Zn2TcBr8 in C2/m
functional: r2SCAN+rVV10
magnetic moment: 0.0 μB per atom

Ba2CaPt4Sb3 in P-4m2
functional: r2SCAN+rVV10
free-carrier plasma energy without interband screening: 3.48 eV
lowest unscreened intraband plasma energy over electric-field directions: 2.91 eV
energy of the lowest-lying plasmon: 12.27 eV
solar-weighted absorptance of an optically thick sample: 52 %
VLT (10 nm film): 38 %
hyperbolic spectral bandwidth Δ(ħω): 0.00 eV

K4BiIn3O8 in R-3m
functional: r²SCAN
volume per atom: 15 Å3/atom

Zr3Al3C in Fd-3m
functional: r²SCAN
average Bader volume of Zr: 15.3 Å3
average Bader volume of Al: 19.5 Å3
average Bader volume of C: 14.4 Å3

C36H24N6O8S4Zn2 in P-1
functional: HSE06
calculated E_g^dir: 3.84 eV
calculated band-gap energy (incl. SOC): 3.84 eV

Mg2Ir5BeB2 in P4/mbm
functional: r²SCAN
stiffness matrix element C11: 390 GPa
stiffness matrix element C12: 187 GPa
stiffness matrix element C13: 130 GPa
stiffness matrix element C33: 482 GPa
stiffness matrix element C44: 92.7 GPa
stiffness matrix element C66: 132 GPa

CeNdGeCl2 in P3m1
functional: r2SCAN+rVV10
remark: 4f levels left out
calculated band gap: 0.1 eV

NbPd2Pt2 in C2/m
functional: r²SCAN
real part of the relative permittivity at 633 nm: 12
imaginary dielectric function ε_2(633 nm): 37

LiTiTe2 in P-3m1
functional: r²SCAN
resistivity–mean free path product along the worst axis: 250 ×10⁻¹⁶ Ω m²
current spin polarization: 100 %

Mg5RhAu6 in Immm
functional: r²SCAN
Rh 4d orbital occupancy per atom: 8.7
occupied Rh 4d band centre relative to E_F: -1.59 eV
Au 5d orbital occupancy per atom: 9.8
occupied Au 5d band centre relative to E_F: -4.98 eV

C13H19ClINO in P-1
functional: r2SCAN+rVV10
volume per atom: 10 Å3/atom

C8H12O2 in P-1
functional: r2SCAN+rVV10
electron effective mass at 3° from the b axis: 2.6 m0
m_e* at 5° from a: 45 m0

Na2CuMnS4 in C2
functional: r²SCAN
calculated band gap: 0.0 eV

YCuAu4Ga2 in R-3m
functional: r²SCAN
nearest-neighbour Au–Ga distance: 2.63 angstrom
nearest-neighbour Cu–Au distance: 2.67 angstrom
nearest-neighbour Y–Au distance: 3.02 angstrom

YMgPtAu in F-43m
functional: r²SCAN
volume per atom: 20 Å3/atom

CeYAl2O6 in Imm2
functional: r2SCAN+U
nearest-neighbour Al–O distance: 1.89 angstrom
nearest-neighbour Y–O distance: 2.29 angstrom
nearest-neighbour Ce–O distance: 2.34 angstrom

RbLa(NH2)4 in C2/c
functional: r²SCAN
nearest-neighbour N–H distance: 1.02 angstrom
nearest-neighbour La–N distance: 2.50 angstrom
nearest-neighbour Rb–N distance: 3.08 angstrom

Ga2CrNpO8 in Cmmm
functional: r²SCAN
m_e*[001]: 12 m0
electron effective mass m_e* along the b direction: 27 m0
m_e* along a: 27 m0

Ca6Mg5Ga in Immm
functional: r²SCAN
EFG V_zz (Ga): -0.29 ×10²¹ V/m²
η_Q(Ga): 0.39
absolute value of the nuclear quadrupole coupling constant of gallium: 1.20 MHz
position of the highest-frequency peak in the gallium NQR spectrum: 0.614 MHz

TaNb2VN in P4/mmm
functional: r²SCAN
real part of the relative permittivity at 633 nm: 0.33
imaginary dielectric function ε_2(633 nm): 28

K2NaPu3O12 in R-3m
functional: r²SCAN
conduction-band density-of-states effective mass: 3.4 m0
N_c at room temperature: 1.6e+20 cm⁻³
energy of the next same-spin conduction band above the lowest conduction band: 0.25 eV
energy offset to the CBM of the other spin channel: 0.07 eV
effective mass of holes: 3.8 m0
DOS effective mass m*_DOS (holes): 2.5 m0

LiGaCrO4 in C2/c
functional: r2SCAN+U
magnetic moment: 0.3 μB per atom

Ti2NbV in F-43m
functional: r²SCAN
free-carrier plasma energy without interband screening: 3.85 eV
energy of the lowest-lying plasmon: 9.51 eV
solar-weighted absorptance of an optically thick sample: 44 %
VLT (10 nm film): 25 %
⟨ε_2^inter⟩ (800–2500 nm): 37

ScRuSi2 in Pnma
functional: r²SCAN
stiffness matrix element C44: 72.6 GPa
stiffness matrix element C55: 78.6 GPa
stiffness matrix element C66: 67.5 GPa